Calculated properties

Formula & Symmetry & Method & Remark & Result \\
\hline
Sc4Pd3PtBi4 & P-43m & DFT-HSE06 & without LO-TO splitting & highest phonon wavenumber at q = 0 (without LO–TO splitting) 223 1/cm \\
AlCu₃ & Pmm2, #25 & revTPSS & - & density of electronic states g(E) within roughly 0.2 eV on either side of the Fermi level 0.278 states/eV per atom; ⟨vF⟩ 9.204 10⁵ m/s \\